orthorhombic SrSnSe2 [Pmc21]
functional: DFT (LDA)
remark: doubtful: it includes the strain energy of another functional's geometry
relative total energy (Cm phase taken as zero): 8.16 meV/atom

orthorhombic In5AlP3Sb3 [Amm2], constrained to the In5AlAs3Sb3 lattice
functional: HSE03
remark: doubtful: a control may not isolate what it is meant to, or may not be quite as described
DOS near EF (about ±0.4 eV): 0.333 states/eV per atom

orthorhombic PbMgSe2 [Pmmn], sheared by +1.5% between the [010] and [100] axes
functional: r2SCAN+rVV10
strain-induced change in total energy: 0.851 meV/atom
tangential stress: 0.627 GPa

Sc2FeCo3 [R-3m]
functional: DFT-r2SCAN
incompressibility: 138 GPa

Co2Pb5 [R-3m], on the lattice of Pt2Pb5
functional: PBEsol+DMFT
largest persistent d-electron local moment in the paramagnet: 0.571 Bohr magnetons
instantaneous d-shell moment (maximum over sites): 1.518 Bohr magnetons
mass enhancement factor: 1.664

trigonal Y2ZrN3 [P-3m1]
functional: DFT-PBEsol
DOS near EF (about ±0.2 eV): 0.188 states/eV per atom

Al3P2Sb [Immm], on the lattice of Al3As2Sb
functional: MVS
DOS near EF (about ±0.2 eV): 0.185 states/eV per atom

tetragonal Ca3Ag2Ga [P4/mmm], +2% biaxial strain parallel to (100), zero out-of-plane strain
functional: DFT-r2SCAN
mean nearest-neighbour (NN) spacing: 3.220 angstrom
smallest first-neighbour distance of silver: 3.232 angstrom
largest Ag–ligand distance in the first coordination shell: 3.235 angstrom

monoclinic Cs3Tl2GaO6 [C2/m], (010) biaxial strain, ε = +0.75%
functional: HLE16
average electron effective mass: 0.43 m_0

hexagonal WNiP [P-62m], under uniaxial strain of -3.6% in the [0001] direction
functional: PBEsol+DMFT
largest persistent d-electron local moment in the paramagnet: 0.057 Bohr magnetons
instantaneous d-shell moment (maximum over sites): 0.986 Bohr magnetons
mass enhancement factor: 1.085

CO2 [P42/mnm], started as P42/mnm
functional: DFT (LDA)
calculated band-gap energy: 7.13 eV

monoclinic Zr3TiTe8 [C2/m]
functional: rev-vdW-DF2
average volume per atom: 28.9 Å³/atom

Co2P [I4/mmm]
functional: DFT-HSE06
calculated band-gap energy: 0.00 eV

orthorhombic MnFe3 [Pmma]
functional: MEAM (force field)
average volume per atom: 11.8 Å³/atom

Li3AsO4 [P-43n], +3% biaxial strain in the (001) plane
functional: rMGGAC
average electron effective mass: 0.58 m_0

orthorhombic NiCuSn [Imma], under an applied pressure of 4.5 GPa
functional: DFT-r2SCAN
DOS near EF (about ±0.2 eV): 0.514 states/eV per atom